Compound	Space group	Functional	Absorption cross section per unit volume of a small sphere in water from 400 to 700 nm [μm²/μm³]	Absorption cross section per unit volume of a small sphere in water from 700 to 1350 nm [μm²/μm³]
La2ThRe2N6	I4/mmm	r2SCAN meta-GGA	15	8.4